First-principles data

At the PBE0 level, the lanthanum–carbon complex (La_Al–C_Al) in alpha-Al2O3 (remark: the host may rearrange around C_Al(-2)) shows a binding energy (positive if they attract) (C_Al(-2) + La_Al(0) → C_Al–La_Al(-2)) of 1.30 eV.

At the HSE06 level, the hydrogen–vacancy complex (H_i–V_Zr) in baddeleyite (ZrO2) (remark: the host may rearrange around v_Zr–H_i(+1); the host may rearrange around v_Zr(0); v_Zr can rearrange into a lower defect) shows a binding energy (positive if they attract) (v_Zr(0) + H_i(+1) → v_Zr–H_i(+1)) of 1.07 eV.